First-principles data

We ran DFT (r2SCAN) on BeCu2SnTe4 (space group I-42m) and found that its crystal density is 5.878 g/cc, its mean nearest-neighbour (NN) spacing is 2.542 angstrom, its lattice parameter along the a axis is 5.986 angstrom, its c lattice constant is 12.07 angstrom and its Sn-site bond length averaged over the 4 nearest neighbours is 2.814 angstrom.